1. Li2MgZrO4 (I-4m2): an optimally tuned hybrid (PBE-based, with a spin-orbit correction) excess of the minimum direct energy gap over E_g as predicted by the optimally tuned hybrid 0.22 eV
2. Cs4Cd2Br3Cl5 (Pm): an optimally tuned hybrid (PBE-based, with a spin-orbit correction) excess of the minimum direct energy gap over E_g as predicted by the optimally tuned hybrid 0.00 eV